Calculated properties

Crystal  Symmetry  Functional  Result
AgHg₂GaS₄  Pmn2₁  SCAN  calculated VBM–CBM gap 0.51 eV
HfZr2O6  C2  revPBE  effective mass of electrons 0.61 m_e